Simulation summary

compound & case & theory & longest Rh-C bond length within the adsorbate [Å] & longest C-C bond length within the adsorbate [Å] \\
\hline
Rh(C2H4)2Cp adsorbed on Rh(111) precovered with 10.2 O per nm² & surface cell area 1.57 nm² & rev-vdW-DF2 & 2.30 & 1.44 \\